thermal (non-plasma) ALD of Cu onto Cu(111) with sequential Cu(hfac)2 and O$_3$ exposures, Cu(hfac)2 first, doses: 10 Pa for 2 s then 100 Pa for 10 s, with 5 s purges, hfac: hexafluoroacetylacetonate by a mean-field microkinetic model on r²SCAN+rVV10//rev-vdW-DF2 (worse than guessing on published processes) (remark: this model missed its lab check; the growth of metal is probably false, as such processes give oxides; the precursor already loosens a ligand as it lands; the model has no sink for the precursor's carbon, so any that stays limits growth; saturation is unsure, as dense layers rebuild the surface; no growth of Cu, with solid C favoured; that may be false, as this functional puts deposition too far uphill) => net areal density of Cu atoms added per cycle at 100 °C 0.00 atoms/nm², net areal density of Cu atoms added per cycle at 200 °C 0.00 atoms/nm², net areal density of Cu atoms added per cycle at 300 °C 0.00 atoms/nm²